First-principles data

When Lu6AuIn (Pm-3) is calculated with LAK (remark: doubtful: it includes the strain energy of another functional's geometry), the ΔEf is -0.21 eV per atom. We ran DFT-PBEsol on RuB2 (Pmmn) (-2.4% uniaxial strain along [100], other dimensions held) and found that its DOS near EF (about ±0.2 eV) is 0.197 states/eV per atom, its strain energy Es is 7.880 meV/atom and its uniaxial stress σ (positive in tension) is -12.49 GPa.